Simulation summary

La2ZnCrO6 (R-3) was studied in PBEsol+SOC, where its largest local spin magnetic moment μ_spin equals 1.884 Bohr magnetons and its maximum absolute m_orb over all atomic sites equals 0.061 Bohr magnetons.

Within mBJ, SrRuCoO6 (P312) is found to have a largest local spin magnetic moment μ_spin of 0.861 Bohr magnetons.

a FeCoNi3(100) slab (I4mm) (7.4 Å film) was studied in HSE06, where its largest local spin magnetic moment μ_spin equals 3.234 Bohr magnetons.

Within HSE06, a silver ferrite(001) slab (C2/c) (7.4 Å film) (remark: doubtful: the run may have ended in a false, metastable or unconverged electronic or spin state) is found to have a largest local spin magnetic moment μ_spin of 2.577 Bohr magnetons.

Within rVV10, a two-dimensional (2D) nanosheet of neptunium triiodide (Cmcm) (2 layers) is found to have a largest local spin magnetic moment μ_spin of 3.846 Bohr magnetons.

a HfTi2VO8(010) slab (Immm) (9.8 Å film) was studied in HISS, where its largest local spin magnetic moment μ_spin equals 1.636 Bohr magnetons.

Within optB88-vdW, Li substituting for Mo in 2H-MoS2 (P63/mmc) (1 in 8) is found to have a largest local spin magnetic moment μ_spin of 0.109 Bohr magnetons.

Within r²SCAN, a neptunium tetrachloride(110) slab (I41/amd) (17.4 Å film) (remark: doubtful: the cell isn't fully relaxed) is found to have a largest local spin magnetic moment μ_spin of 2.903 Bohr magnetons.